Computed values

## TiSi2 [Fddd], jump of one host Si atom into a neighboring Si vacancy, 2.79 Å jump with fractional vector 0.5, -0.18, 0, with a the shortest axis and c the longest
r2SCAN meta-GGA results
remark: not checked against measurements
energy barrier Eb: 0.40 eV

## O vacancy with 2 added F atoms near the amorphous Al2O3/amorphous InGaZnO4 interface, a-InGaZnO4 side of interface 2, d = 6.6 Å
r2SCAN meta-GGA results
remark: one site in one model; a lower structure may be missing; not checked against measurements
binding energy of 2 F relative to free atoms (positive = bound), with the Fermi level at the valence band maximum of amorphous InGaZnO4: 6.26 eV
total detachment energy of 2 F to free atoms, Fermi level at midgap of amorphous InGaZnO4: 7.77 eV
binding energy of 2 F relative to free atoms (positive = bound), with the Fermi level at the conduction band minimum of amorphous InGaZnO4: 9.28 eV

## GaAs(110), with one OH on each top Ga and one H on each top As, etch step *Ga + *AsH2 + HCl(g) → *Ga-Cl + AsH3(g) (HCl turning AsH2 into AsH3; once the site has reacted with 1 HCl), lateral cell area of 1.35 nm²
r²SCAN+rVV10 results
remark: not checked against measurements; other bonds change too; the surface is metastable, as it has a lower form
reactant adsorption energy before reaction (negative means binding): -0.56 eV
reaction energy from the separated reactants to the separated products, at the best site found: -0.38 eV

## gas-phase reaction SiH3Cl + HF → SiH2FCl + H2
PBE0-D3(BJ) results
ΔrH(298 K): -115.4 kJ mol⁻¹
reaction entropy at a temperature of 298 K and a pressure of 1 bar: -13 J/(mol K)

## CuAu-I ordered InGaAs2 [P-4m2], Ru on Ga's site, an ordered alloy, in its lowest form at each charge
HSE06 hybrid DFT results
remark: not checked against measurements
(+1/0) charge transition level above the VBM at -1.5% hydrostatic volume change: 0.510 eV
ε(+1/0) − E_VBM at -2% biaxial (001) strain: 0.513 eV
ε(+1/0) − E_VBM for the lowest-energy orientation under uniaxial stress along tetragonal [100] at -1% strain: 0.444 eV
ε(+1/0) − E_VBM for the lowest-energy orientation under uniaxial stress along tetragonal [100] at +1% strain: 0.452 eV

## amorphous InGaZnO4 of low density (4.75 g/cm³), Zn atom (bonded to 4 O; 2.47 Å from the defect) at interstitial H (charge +1; as a hydroxyl; nearest metals Zn at 2.5 Å, In at 2.6 Å, Zn at 2.6 Å, In at 2.8 Å and In at 3.0 Å)
LAK on r²SCAN geometries results
remark: such values missed their lab check; a learned potential made the glass
⁶⁷Zn quadrupolar coupling constant C_Q: -23.9 MHz

## amorphous HfO2 with 6.7 OH per nm², reaction EtSH → SEt* + H* (by S-H scission; EtSH = ethanethiol), 1.19 nm² cell
optB88-vdW//r²SCAN+rVV10 results
remark: r2SCAN+rVV10 missed its lab check on barriers; one patch of a glass that a learned potential made; other bonds change too
reaction barrier from the adsorbed state: 0.48 eV
TS energy relative to separated reactants: -0.51 eV

## wurtzite zinc monoxide, oxygen-site nitrogen, total magnetization (μB): 2 for q = +3, 1 for q = +2
r2SCAN meta-GGA results
remark: one charge is never the lowest (negative U); one charge would lose its carrier to a band
ΔQ (+3/+2): 3.48 amu^½ Å
largest atomic displacement between the +3 and +2 charge states: 0.19 angstrom

## β-Si3N4(0001) with 6.0 OH/nm² and 6.0 NH/nm², reaction Mo(CO)6 → Mo(CO)5* + CO, lateral cell area: 1.50 nm²
ωB97M-V//r²SCAN+rVV10 results
remark: r2SCAN+rVV10 missed its lab check on barriers; the slab has a lower form
reaction barrier from the adsorbed state: 1.49 eV
TS energy relative to separated reactants: 0.80 eV

## MoSi2 [I4/mmm], Mg on Mo's site
RPBE + defect scattering theory results
remark: not checked against measurements; only the initial slope, as a whole at.% may add far less; may not be converged with the cell's size
average residual resistivity per at.% over crystal directions, dilute limit: 132 μΩ cm per at.%

## amorphous phase of In-Ga-Zn-O with 1:2:1 cation stoichiometry, O atom (bonded to 2 In, 1 Ga and 1 Zn; 3.92 Å from the defect) at interstitial H (charge -1; as H on metal; nearest metals Ga at 1.7 Å, Zn at 1.7 Å, Ga at 2.5 Å, Zn at 2.7 Å and Ga at 3.0 Å)
r2SCAN meta-GGA results
remark: such values missed their lab check; a learned potential made the glass; usually not the lowest form at this charge; includes a lasting rearrangement of the glass
¹⁷O QCC (C_Q): -1.51 MHz
η (EFG): 0.64

## bare Cu(111) versus methylated amorphous SiO2 (a model of SiOCH), with 2.8 Si-CH3 and 1.4 OH per nm², initial uptake of tetraisopropoxohafnium with no inhibitor, precursor partial pressure 10 Pa
transition-state theory on r²SCAN+rVV10 (no better than guessing on published processes) results
remark: this method missed its lab check on sticking probabilities; first steps on ideal surfaces, not a film's selectivity; one patch of a glass that a learned potential made; the slab may have a lower form; this approach missed its lab check on selectivity; uptake on Cu(111) may be too high
decadic logarithm of the uptake rate ratio r(Cu(111))/r(SiOCH) at 150 °C: 0.0
decadic logarithm of the uptake rate ratio r(Cu(111))/r(SiOCH) at 250 °C: 0.0
decadic logarithm of the uptake rate ratio r(Cu(111))/r(SiOCH) at 350 °C: 0.0